| Crystal | Space group | Functional | ΔEf [eV/atom] |
|---|---|---|---|
| Hf3Cu4Sn4 | No. 121 | r2SCAN meta-GGA | -0.2 |
| ThHf2O6 | No. 15 | HSE06 hybrid DFT | -3.7 |